PBE run on Nb₃ZrSi₂C₆ (space group P3m1, trigonal) finished: formation energy from the elements = -0.03 eV/atom